DFT results

HSE gives Y6As4PBi (C2/m) a density of states within about 0.4 eV of the Fermi energy of 0.081 states/eV per atom.
GGA-PBEsol predicts that the (11$\bar{2}$0) surface plane of La$_{2}$PTe (R3m, No. 160) (8.5 Å film) has an E$_{vac}$ − E$_{F}$ of 2.82 eV.
GGA-PBEsol gives the (100) surface plane of Fe$_{3}$Pt$_{4}$Ni$_{2}$ (C2/m, No. 12) (11.8 Å film) a magnetic moment of 1.26 μB per atom.
TPSS gives Ru$_{Ir}$ in rutile-type iridium oxide (1 in 8) (remark: doubtful: it includes the strain energy of another functional's geometry) a substitutional energy of -0.86 eV.
PET-MAD-S 1.6 (machine-learned potential) predicts that Cu$_{Hg}$ in MgHgZnTe$_{3}$ (Cm, No. 8) (1 in 6) has a substitutional energy of 0.41 eV.
r²SCAN predicts that CoPtNi$_{2}$Al$_{2}$ (P4mm, No. 99) has a length of lattice vector a of 2.851 Å and a unit-cell parameter c of 8.991 Å.
r²SCAN gives neutral Zn$_{Al}$ (site 1 of 3) in Ba$_{2}$MgZn$_{3}$Al$_{4}$ (P$\bar{4}$m2, No. 115) (30-atom cell, from the pure elements) a defect formation enthalpy ΔH$_{f}$ of 0.27 eV.
GGA-PBEsol predicts that Y$_{2}$Co$_{2}$IrRh (C2/m, No. 12) (remark: not the ground state) has a calculated density of 10.27 g cm⁻³, a mean NN distance of 2.666 Å, a length of lattice vector a of 8.881 Å, a cell parameter along the b axis of 4.973 Å, a unit-cell parameter c of 5.330 Å and an angle between the a and c axes of the conventional cell of 125.7 deg.
r2SCAN+SOC gives the (0001) surface plane of V$_{4}$Mo (R$\bar{3}$m, No. 166) (4.3 Å film) a density of states within about 0.2 eV of the Fermi energy of 1.114 states/eV per atom.
r²SCAN predicts that InAl3As2Sb2 (R3m) has a length of lattice vector a of 4.268 Å and a unit-cell parameter c of 41.85 Å.
HSE gives Si$_{Ga}$ (site 4 of 4) in ScGa$_{4}$Al$_{3}$N$_{8}$ (Cm, No. 8) (1 in 8) (remark: doubtful: the moment doesn't fit the electron count, so bands are partly filled on this k-mesh) a calculated width of the largest electronic gap close to E$_{F}$ of 3.625 eV, a calculated occupied-unoccupied gap of 0.000 eV, a total spin magnetic moment of the cell of 0.750 Bohr magnetons and a maximum spin magnetic moment on a single atom of 0.191 Bohr magnetons.
SevenNet-l3i5 (machine-learned potential) gives Sr$_{4}$RhPt (C2/c, No. 15) (remark: without LO-TO splitting) a top zone-centre optical mode of 139 cm^-1.
r2SCAN+D3(BJ) gives a free-standing 2D crystal of ordered GaTe0.25Se0.25S0.5 (Pm, monoclinic) (3-layer) (remark: doubtful) an electron affinity of 3.65 eV.
r2SCAN+SOC predicts that V substituting for Si in A15 Mo3Si (Pm-3n) (1 in 8) has a density of states within about 0.4 eV of the Fermi energy of 0.545 states/eV per atom.
OFR2 predicts that Nb$_{4}$InGaB$_{2}$ (P$\bar{6}$m2, No. 187) has a density of states within about 0.4 eV of the Fermi energy of 0.336 states/eV per atom.
WC gives the (0001) surface plane of Ta$_{3}$W$_{4}$Mo$_{2}$ (P$\bar{3}$m1, No. 164) (16.5 Å film) a density of states within about 0.2 eV of the Fermi energy of 0.674 states/eV per atom.